Calculated properties

the gas-phase reaction Y(Me-amd)3 → Y(Me-amd)2 + Me-amd, Me-amd: N,N'-dimethylacetamidinato
functional: a collision-limit estimate on r2SCAN-D4//PBE0-D3(BJ)
remark: not checked against measurements
log10 of an upper bound on the high-pressure rate constant in s⁻¹ (200 °C): -28.9
log10 of an upper bound on the high-pressure rate constant in s⁻¹ (300 °C): -20.3
log10 of an upper bound on the high-pressure rate constant in s⁻¹ (400 °C): -14.2

gas-phase reaction [AlMe2(OAc)]2 → 2 AlMe2(OAc)
functional: a collision-limit estimate on r2SCAN-D4//PBE0-D3(BJ)
remark: not checked against measurements
log10 of an upper bound on the high-pressure rate constant in s⁻¹ (200 °C): 4.9
log10 of an upper bound on the high-pressure rate constant in s⁻¹ (300 °C): 7.3
log10 of an upper bound on the high-pressure rate constant in s⁻¹ (400 °C): 9.0

the gas-phase reaction Ta(CF3)F4 → Ta(CF3)F3 + F
functional: a collision-limit estimate on PBE0-D3(BJ)
remark: not checked against measurements
log10 of an upper bound on the high-pressure rate constant in s⁻¹ (200 °C): -44.3
log10 of an upper bound on the high-pressure rate constant in s⁻¹ (300 °C): -33.6
log10 of an upper bound on the high-pressure rate constant in s⁻¹ (400 °C): -26.1

the gas-phase reaction Pt(CO)3(PH3) → Pt(CO)2(PH3) + CO
functional: a collision-limit estimate on ωB97M-V//PBE0-D3(BJ)
remark: not checked against measurements
log10 of an upper bound on the high-pressure rate constant in s⁻¹ (200 °C): 12.3

the gas-phase reaction PtF6 → PtF5 + F
functional: a collision-limit estimate on CCSD(T)//PBE0-D3(BJ)
remark: not checked against measurements; spin-orbit coupling is treated only roughly; the program warned about an electronic state
log10 of an upper bound on the high-pressure rate constant in s⁻¹ (200 °C): -1.5
log10 of an upper bound on the high-pressure rate constant in s⁻¹ (300 °C): 2.0
log10 of an upper bound on the high-pressure rate constant in s⁻¹ (400 °C): 4.4

gas-phase reaction TiCpH3 → TiCpH2 + H
functional: a collision-limit estimate on CCSD(T)//PBE0-D3(BJ)
remark: not checked against measurements
log10 of an upper bound on the high-pressure rate constant in s⁻¹ (200 °C): -10.3
log10 of an upper bound on the high-pressure rate constant in s⁻¹ (300 °C): -5.6
log10 of an upper bound on the high-pressure rate constant in s⁻¹ (400 °C): -2.2

the gas-phase reaction In(C5Me5) → In + C5Me5
functional: a collision-limit estimate on ωB97M(2)//PBE0-D3(BJ)
remark: not checked against measurements; spin-orbit coupling is treated only roughly
log10 of an upper bound on the high-pressure rate constant in s⁻¹ (200 °C): -15.0
log10 of an upper bound on the high-pressure rate constant in s⁻¹ (300 °C): -9.5
log10 of an upper bound on the high-pressure rate constant in s⁻¹ (400 °C): -5.6

gas-phase reaction TiBr(OMe)3 → Ti(OMe)3 + Br
functional: a collision-limit estimate on ωB97M-V//PBE0-D3(BJ)
remark: not checked against measurements; unsure, as CCSD(T) disagrees
log10 of an upper bound on the high-pressure rate constant in s⁻¹ (200 °C): -18.8
log10 of an upper bound on the high-pressure rate constant in s⁻¹ (300 °C): -12.4
log10 of an upper bound on the high-pressure rate constant in s⁻¹ (400 °C): -8.0